DFT results

| formula | symmetry | system | expt. | functional | remark | result |
|---|---|---|---|---|---|---|
| In2Al5P3As4 | R3m | - | - | DFT-r2SCAN | - | ΔHf -0.56 eV atom⁻¹ |
| Cs2SiCl4Br2 | I4/mmm | - | - | DFT-HSE06 | - | min. optical phonon freq. at Γ (imag. as negative) 36.57 cm^-1 |
| BeZn3SeTe3 | Amm2 | - | - | DFT-PBEsol | - | Debye temperature from elastic constants 257.2 K |
| Ta2Cu | I4/mcm | - | - | DFT-PBEsol | - | volume 15.6 A^3/atom |
| barium fluosilicate | R-3m | under uniaxial strain of +3% in the [0001] direction, other dimensions fixed | - | DFT-HSE06 | - | computed band-gap energy 9.78 eV |
| RhPdZnGa | P4mm | - | - | DFT-PBEsol | - | ab-plane ρ × λ 11.36 10⁻¹⁶ Ω m²; ρ0λ along c 20.14 10⁻¹⁶ Ω m²; Poisson's ratio (Hill) 0.370 |
| InGaZnO4 | R3m | +1% biaxial strain in the (10-10) plane | unstrained InGaZnO4 (R-3m): band gap = 3.5 eV (single crystal) | optB88-vdW | - | computed lowest direct bandgap 1.223 eV |
| RbCu3TeSe | P3m1 | - | - | DFT-r2SCAN | - | volume 29.4 A^3/atom |
| NaSnBr3 | Cmc21 | +0.5% biaxial strain in the (010) plane | - | LC-ωPBE | - | computed band-gap energy 7.37 eV |
| Ag2Cu3In | P-62m | - | - | DFT (LDA) | - | computed band-gap energy 0.00 eV |
| CsRbH2Po2 | Amm2 | - | - | r2SCAN+SOC | doubtful: it includes the strain energy of another functional's geometry | energy of mixing ΔE_mix (reference states: RbHPo and CsHPo, both in space group Amm2) 4.511 meV atom⁻¹ |
| RbCu4S3 | P4/mmm | in the unit cell of KCu4S3 | - | DFT-HSE06 | doubtful: the average over energy may be far from the value at the Fermi level itself, and can even change the other way | density of electronic states g(E) within roughly 0.2 eV on either side of the Fermi level 0.339 states/eV per atom |
| Sc5AlN6 | P-3m1 | - | - | DFT-r2SCAN | - | volume 10.9 A^3/atom |
| HfTiZn2 | P4mm | - | - | DFT-HSE06 | - | ΔHf -0.14 eV atom⁻¹ |
| O1-nickel(IV) oxide | P-3m1 | - | - | rVV10 | doubtful: it relaxed to a cell whose proportions differ from the given one's by over 8% | min. optical phonon freq. at Γ (imag. as negative) 471.2 cm^-1 |
| BeHg3S2Se2 | Fmm2 | +2% biaxial strain parallel to (001) | - | vdW-DF-cx | - | ΔE vs. the undeformed cell 2.990 meV atom⁻¹; avg. in-plane stress (+ = tension) 1.010 GPa |
| HfPtZn2 | Fm-3m | - | - | optB86b-vdW | - | density of electronic states g(E) within roughly 0.2 eV on either side of the Fermi level 0.375 states/eV per atom; average electron speed at the Fermi level 4.266 10⁵ m/s |
| YGaAl2N4 | Pmm2 | - | - | MACE-MPA-0+D3(BJ) (machine-learned potential) | - | min. optical phonon freq. at Γ (imag. as negative) 102.1 cm^-1 |
| TiRh2Ge2 | I4/mmm | - | - | TM | - | computed band-gap energy 0.00 eV |
| ZrTaRu2 | Fm-3m | - | - | DFT-PBEsol | - | density of electronic states g(E) within roughly 0.2 eV on either side of the Fermi level 0.872 states/eV per atom; average electron speed at the Fermi level 3.946 10⁵ m/s; polycrystalline shear modulus in the Voigt-Reuss-Hill approximation 53.29 GPa; VRH-averaged elastic modulus E 148.6 GPa; elastic stiffness coefficient c11 280.1 GPa; elastic stiffness coefficient c12 212.1 GPa |
| alpha-Zn2V2O7 | C2/c | -0.5% uniaxial strain along [001] | - | r2SCAN+rVV10 | - | ΔE vs. the undeformed cell 0.115 meV atom⁻¹; uniaxial stress (+ tensile, − compressive) -0.523 GPa |
| CrMn2Ni | P4/mmm | +1.5% strain applied along the [100] axis | - | MEAM (force field) | without LO-TO splitting | highest Γ-point phonon frequency 293 cm^-1 |
| SrRu2GeAs | I4mm | +2% biaxial strain parallel to (001) | - | DFT (LDA) | - | density of electronic states g(E) within roughly 0.2 eV on either side of the Fermi level 0.462 states/eV per atom; ΔE vs. the undeformed cell 11.06 meV atom⁻¹; avg. in-plane stress (+ = tension) 4.875 GPa |
| Ti4WC4 | I4/m | - | - | DFT-HSE06 | - | ΔHf -0.84 eV atom⁻¹ |